DFT results

We ran r2SCAN on O8Rb3V2Yb (space group P-3m1) and found that its mean atomic volume is 17.2 Å³ per atom. We ran r2SCAN on Ba2GaSn2 (space group C2/m) and found that its mean Bader effective charge Q_B of Ba is 1.17 e, its mean Bader effective charge Q_B of Ga is -0.40 e and its mean Bader effective charge Q_B of Sn is -0.97 e. When MnO8V3 (space group Cm) is calculated with r2SCAN+U, the total magnetic moment per atom is 0.50 Bohr magnetons per atom. We ran HSE06 on Tl2GeBrCl3 (space group I4mm) and found that its computed band-gap energy is 1.94 eV. When Ag8Ga4Sr (space group I4/mmm) is calculated with r2SCAN, the V_zz at the Sr nucleus is -0.52 ×10²¹ V/m², the EFG asymmetry (Sr) is 0.00, the Sr quadrupolar coupling constant C_Q (absolute value) is 3.82 MHz, the highest Sr NQR frequency is 0.637 MHz, the V_zz at the Ga nucleus is -2.21 ×10²¹ V/m² and the EFG asymmetry (Ga) is 0.08. When CoNi2 (space group C2/m) is calculated with r2SCAN, the ρλ product along the least favorable axis is 8.43 ×10⁻¹⁶ Ω m² and the spin polarization of the current is 59 %. When Ca2F8NaTl (space group Pmmm) is calculated with r2SCAN shifted to the HSE06 gap, the refractive index extrapolated to infinite wavelength is 1.53, the high-frequency dielectric constant is 2.33, the RI at 589 nm is 1.54, the zero-frequency electronic birefringence Δn(0) is 0.033, the birefringence at 589 nm is 0.035 and the ν_d is 51. When AgAlCu (space group I4mm) is calculated with r2SCAN, the Cu 3d electron count per atom (filled states) is 9.8, the copper 3d band centre (filled states only, Fermi level at zero) is -3.59 eV, the Ag 4d electron count per atom (filled states) is 9.8, the silver 4d band centre (filled states only, Fermi level at zero) is -5.91 eV, the Al 3p electron count per atom (filled states) is 2.7 and the aluminum 3p band centre (filled states only, Fermi level at zero) is -4.19 eV. We ran r2SCAN+rVV10 on C13H18BrNO2 (space group P-1) and found that its pressure derivative of the band gap is -115 meV/GPa, its computed hydrostatic deformation potential of the gap (dE_g/dlnV) is 1.38 eV, its computed dE_g^dir/d ln V is 1.04 eV and its bulk modulus is 12.0 GPa. When H8HfK2Sr (space group I-4) is calculated with r2SCAN, the mean K Bader volume is 21.5 Å³, the mean Sr Bader volume is 20.1 Å³, the mean Hf Bader volume is 12.8 Å³ and the mean H Bader volume is 11.9 Å³. We ran r2SCAN on CuGaSTe (space group Cc) and found that its band center ε_5s − E_VBM of occupied Te states is -11.70 eV, its Te 5p electron count per atom (filled states) is 4.4, its band center ε_5p − E_VBM of occupied Te states is -3.21 eV, its S 3p electron count per atom (filled states) is 4.7 and its band center ε_3p − E_VBM of occupied S states is -4.48 eV. We ran r2SCAN on Pt4Y (space group Imma) and found that its incompressibility is 191 GPa. When B2O6ScY (space group R-3) is calculated with r2SCAN, the in-plane (ab) hole effective mass is 1.9 m_0 and the m_h* (∥ c) is 3.4 m_0. When GaNOSn (space group Pca21) is calculated with r2SCAN+rVV10, the V_zz at the Ga nucleus is 5.61 ×10²¹ V/m², the EFG asymmetry (Ga) is 0.35, the Ga quadrupolar coupling constant C_Q (absolute value) is 23.2 MHz, the highest Ga NQR frequency is 11.8 MHz, the V_zz at the Sn nucleus is -27.9 ×10²¹ V/m² and the EFG asymmetry (Sn) is 0.28. When CaNb3O6 (space group Immm) is calculated with r2SCAN, the modulus of rigidity is 95.4 GPa, the elastic modulus (E) is 244 GPa, the Poisson's coefficient ν is 0.28, the density is 5.65 g/cm³, the bulk modulus is 182 GPa and the universal anisotropy factor A_U is 0.25. When BaGaB4O8(OH)·H2O (space group P-1) is calculated with r2SCAN shifted to the HSE06 gap, the 589 nm refractive index for polarization 41° off the c-axis is 1.58, the real part of the refractive index at 589 nm with the electric field 22° off the a axis is 1.61 and the refractive index at 589 nm in a direction 35° from the b axis is 1.65.